Calculated properties

With DFT-PBE, we obtain for hexagonal CaBPF10 (P-62m, hexagonal) a volume per atom of 12.5 A^3/atom.